Simulation summary

We ran r2SCAN meta-GGA on LaCo3 (Pmmn) and found that its N_5d(EF) of La in states/(eV·La atom) is 0.55, its N_4f(EF) of La in states/(eV·La atom) is 0.046 and its N_3d(EF) of Co in states/(eV·Co atom) is 0.46. We ran r2SCAN meta-GGA on KRhPaS3 (Cmcm, orthorhombic) and found that its N_4d(EF) of Rh in states/(eV·Rh atom) is 0.53, its N_6d(EF) of Pa in states/(eV·Pa atom) is 0.032, its N_5f(EF) of Pa in states/(eV·Pa atom) is 0.17 and its N_3p(EF) of S in states/(eV·S atom) is 0.065.